[r2SCAN meta-GGA] cubic Cu4CdSn (space group F-43m): calculated band gap = 0.00 eV
[r2SCAN meta-GGA] monoclinic TiNbO3N (space group P21): calculated band gap = 2.49 eV
[HSE06 hybrid DFT] rhombohedral thallium niobate (space group R3m): calculated band gap = 2.13 eV
[HSE06 hybrid DFT] NaGeNbO5 (space group P21/c): calculated band gap = 4.87 eV
[an optimally tuned hybrid with spin-orbit coupling] tetragonal LiBiCl4 (space group I41/a): calculated band gap = 4.66 eV
[QSGW] rhombohedral CaCd(CN2)2 (space group R-3m): calculated band gap = 5.93 eV
[HSE06 hybrid DFT] tetragonal Cd2AsBr (space group I-42d): calculated band gap = 1.38 eV
[HSE06 hybrid DFT] rhombohedral Ge2AsTe2 (space group R3m): calculated band gap = 0.33 eV
[HSE06 hybrid DFT] orthorhombic KMn2HTe2 (space group Pmmn): calculated band gap = 2.73 eV
[r²SCAN+U] Mg2Cr3VO8 (space group R-3m): calculated band gap = 1.29 eV
[HSE06 hybrid DFT] trigonal ScSiSe3 (space group P-31m): calculated band gap = 1.93 eV
[HSE06 hybrid DFT] monoclinic NbSbO5 (space group C2/m): calculated band gap = 4.13 eV